Computed values

compound, system, functional, remark, "Eb(O) at constant q = 0 (vs. free O atom, Eb > 0 means bound) [eV]", "Eb(O) at constant q = -1 (vs. free O atom, Eb > 0 means bound) [eV]", binding energy relative to an isolated O atom with the Fermi level at Si midgap (positive = bound) [eV], energy required to remove O as a free atom with EF at the bottom of the Si conduction band [eV]
SiO2/Si(001) (model 3), "Si dangling bond (backed by three Si, a centre of the Pb family) with added O near the interface, 0.9 angstroms inside the silicon from interface 1", HSE06, "one site in one model; the site was built around H, so may be tight; a lower structure may be missing; the passivant also bonds to other atoms; includes a wider rearrangement of the stack; its rebonding leaves an atom further out short of a bond; not checked against measurements", 7.38, 7.09, 7.38, 7.10